formula; symmetry; system; theory; result
potassium hexabromoselenate; Fm3̄m; biaxial ε∥ = +2.25%, (001) plane; DFT-r2SCAN; computed VBM–CBM gap 1.79 eV
zinc blende mercuric selenide; -; biaxial ε∥ = -1.2%, (111) plane; Stillinger-Weber (force field); "E(ε) − E(0) 2.211 meV/atom; average in-plane stress (tensile positive) -1.059 GPa"